Calculated properties

At the r²SCAN+rVV10 level, K₄OIBr in I4mm, no. 107 shows an in-plane (ab) electron effective mass of 0.39 m_e and an electron effective mass m_e* along the c direction of 0.44 m_e. At the DFT-r2SCAN level, LiBa₄Mo₂N₇ in P2/c, no. 13 shows an effective electron mass in the b direction of 0.90 m_e, an electron effective mass at 2° from the c axis of 0.93 m_e and a m_e* at 2° from the (100) plane normal of 17 m_e. According to r²SCAN+rVV10, FrGdTe₂ in R3̄m, no. 166 has an in-plane (ab) electron effective mass of 0.49 m_e and an electron effective mass m_e* along the c direction of 0.66 m_e. According to r²SCAN+rVV10, Ba₆Bi₂PN in P2₁/c, no. 14 has an electron effective mass m_e* at 6° from the (001) normal of 0.52 m_e, an effective electron mass in the b direction of 0.56 m_e and an electron effective mass at 6° from the a axis of 1.2 m_e. According to DFT-r2SCAN, CaAg₂GeS₄ in I222, no. 23 has a m_e* along a of 0.20 m_e, an electron effective mass m_e* along the c direction of 0.27 m_e and an effective electron mass in the b direction of 0.50 m_e. According to DFT-r2SCAN, CaLa₂BiO₆ in R3, no. 146 has an in-plane (ab) electron effective mass of 19 m_e and an electron effective mass m_e* along the c direction of 34 m_e. At the DFT-r2SCAN level, Li3BO3 in P21/c shows a m_e* along a of 0.53 m_e, an effective electron mass in the b direction of 0.86 m_e and a m_e* (⊥ ab) of 0.90 m_e. According to r²SCAN+rVV10, C7H5NO5Sr in P-1 has an electron effective mass at 4° from the b axis of 5.5 m_e, a m_e* at 8° from the (100) plane normal of 16 m_e and an electron effective mass m_e* at 4° from the (001) normal of 36 m_e. At the r²SCAN+rVV10 level, Ca2YGaTe5 in Cmc21 shows a m_e* along a of 0.15 m_e, an electron effective mass m_e* along the c direction of 0.27 m_e and an effective electron mass in the b direction of 4.8 m_e. At the DFT-r2SCAN level, Rb6Cu2O5 in Cm shows a m_e* at 11° from [101] of 5.7 m_e, a m_e* at 9° from [101̄] of 22 m_e and an effective electron mass in the b direction of 34 m_e. At the r²SCAN+U+rVV10 level, Cs2CaMnBr6 in P-3m1 shows an in-plane (ab) electron effective mass of 8.3 m_e and an electron effective mass m_e* along the c direction of 42 m_e. According to r²SCAN+rVV10, GaIrS₃ in P2₁/m, no. 11 has an effective electron mass in the b direction of 0.60 m_e, a m_e* at 3° from the (100) plane normal of 1.6 m_e and an electron effective mass at 3° from the c axis of 2.9 m_e. According to DFT-r2SCAN, CsSr₂GaO₄ in Cmcm, no. 63 has a m_e* along a of 0.35 m_e, an electron effective mass m_e* along the c direction of 0.50 m_e and an effective electron mass in the b direction of 0.59 m_e. According to r²SCAN+rVV10, C15H14F2N2O in P21212 has an electron effective mass m_e* along the c direction of 1.0 m_e, a m_e* along a of 1.8 m_e and an effective electron mass in the b direction of 18 m_e. At the r²SCAN+U level, CrTiGeO₆ in P4₂nm, no. 102 shows an in-plane (ab) electron effective mass of 5.4 m_e and an electron effective mass m_e* along the c direction of 16 m_e. At the r²SCAN+U level, Ca₂MnTa₂O₈ in C2/c, no. 15 shows an electron effective mass at 15° from the c axis of 2.7 m_e, a m_e* at 15° from the (100) plane normal of 7.8 m_e and an effective electron mass in the b direction of 45 m_e. According to r²SCAN+rVV10, C6H16FeN2O6P2 in P-1 has a m_e* at 3° from [11̄0] of 16 m_e. According to r²SCAN+rVV10, BaCu2ZrSe4 in I222 has a m_e* along a of 0.48 m_e, an electron effective mass m_e* along the c direction of 0.67 m_e and an effective electron mass in the b direction of 0.88 m_e. According to r²SCAN+rVV10, BaTb₂Te₄ in Pnma, no. 62 has an effective electron mass in the b direction of 0.23 m_e, an electron effective mass m_e* along the c direction of 0.61 m_e and a m_e* along a of 1.0 m_e. According to r²SCAN+rVV10, Ba₂PaP₃ in C2/m, no. 12 has a m_e* at 5° from [101] of 0.45 m_e, an effective electron mass in the b direction of 0.55 m_e and a m_e* at 3° from [101̄] of 1.3 m_e. At the r²SCAN+rVV10 level, tetragonal BiOI shows an in-plane (ab) electron effective mass of 0.21 m_e and an electron effective mass m_e* along the c direction of 15 m_e. According to DFT-r2SCAN, SrCaF₄ in P4/mmm, no. 123 has an in-plane (ab) electron effective mass of 0.59 m_e and an electron effective mass m_e* along the c direction of 0.61 m_e. At the DFT-r2SCAN level, (NH₄)₃Ga₂(PO₄)₃ in C2/c, no. 15 shows an electron effective mass m_e* at 10° from the (001) normal of 0.46 m_e, an effective electron mass in the b direction of 0.48 m_e and an electron effective mass at 10° from the a axis of 0.53 m_e. At the r²SCAN+rVV10 level, C15H7BBr4F2N2 in C2/c shows an effective electron mass in the b direction of 2.9 m_e, an electron effective mass at 6° from the a axis of 7.5 m_e and an electron effective mass m_e* at 6° from the (001) normal of 10 m_e. According to DFT-r2SCAN, CaSnS₂ in P2₁/c, no. 14 has an effective electron mass in the b direction of 0.10 m_e, a m_e* along a of 0.87 m_e and a m_e* (⊥ ab) of 1.4 m_e. At the r²SCAN+rVV10 level, Cs₅AgPoO₂ in P4/mmm, no. 123 shows an in-plane (ab) electron effective mass of 0.93 m_e and an electron effective mass m_e* along the c direction of 0.40 m_e. At the r²SCAN+rVV10 level, CuIn₅Se₈ in P4̄2m, no. 111 shows an in-plane (ab) electron effective mass of 0.12 m_e and an electron effective mass m_e* along the c direction of 0.15 m_e. At the r²SCAN+U level, Cs₂Li₂CoO₄ in P1̄, no. 2 shows an electron effective mass at 3° from the b axis of 16 m_e. At the r²SCAN+rVV10 level, Rb2Pb2Te2S in C2/m shows an electron effective mass at 18° from the c axis of 0.31 m_e, an effective electron mass in the b direction of 0.78 m_e and a m_e* at 18° from the (100) plane normal of 2.5 m_e. According to r²SCAN+rVV10, Y6RuBr10 in P-1 has a m_e* at 14° from [111̄] of 5.3 m_e, a m_e* at 13° from [111] of 12 m_e and an electron effective mass at 17° from the a axis of 19 m_e. According to r²SCAN+rVV10, CsNa2Cl3 in Immm has a m_e* along a of 0.44 m_e, an electron effective mass m_e* along the c direction of 0.44 m_e and an effective electron mass in the b direction of 0.47 m_e. At the r²SCAN+rVV10 level, In2SnTe4 in P-42m shows an in-plane (ab) electron effective mass of 0.41 m_e and an electron effective mass m_e* along the c direction of 0.27 m_e.